Computed values

Formula & Space group & Theory & Shortest Sc–As distance [Å] & Shortest Ba–As distance [Å] \\
\hline
BaSc2As2 & I4/mmm & r2SCAN+rVV10 & 2.72 & 3.62 \\